{"compound": "second transition state in the aqueous cleavage of the Ta-N bond of TaO(OH)2-NHTaO(OH)2 (a cluster model of the oxidised surface of a nitride of Ta) by HO2⁻ (keeping its O-O bond)", "system": "3 further explicit waters, etchant at 1 mol/L, a path on which the metal first binds the new group; at this point: H transfer", "method": "ωB97M-V/SMD//B3LYP-D4", "Ta-N Wiberg bond order (bond to the leaving group)": 0.45, "intrinsic atomic orbital charge on the central Ta [e]": 1.87, "intrinsic atomic orbital charge on the leaving N [e]": -0.97}